tetragonal HfSiO4(1 0 0) surface (#141); r²SCAN (remark: on (100), O next to Hf, H to O); energy barrier for H2O dissociation from the molecularly adsorbed state with the chosen functional 0.34 eV; transition-state energy for H2O dissociation with the trial's functional -0.77 eV